Simulation summary

[r²SCAN] Sr6MnN5 (P63/mcm): elastic stiffness C11 = 117 GPa, elastic stiffness C12 = 50.5 GPa, elastic stiffness C13 = 36.1 GPa, elastic stiffness C33 = 131 GPa, elastic stiffness C44 = 26.5 GPa
[r²SCAN] SrBi₇Ti₆O₂₄ (P1, triclinic): elastic stiffness C45 = 1.4 GPa, elastic stiffness C46 = -0.6 GPa, elastic stiffness C56 = -6.1 GPa
[r2SCAN+rVV10] RbLiSe (P4/nmm): elastic stiffness C11 = 48.9 GPa, elastic stiffness C12 = 12.2 GPa, elastic stiffness C13 = 16.9 GPa, elastic stiffness C33 = 40.6 GPa, elastic stiffness C44 = 9.9 GPa, elastic stiffness C66 = 25.8 GPa
[r²SCAN] Ba₃Pt₂Zn₂ (Immm, orthorhombic): elastic stiffness C11 = 69.9 GPa, elastic stiffness C12 = 25.6 GPa, elastic stiffness C13 = 34.3 GPa, elastic stiffness C22 = 58.9 GPa, elastic stiffness C23 = 29.7 GPa, elastic stiffness C33 = 45.8 GPa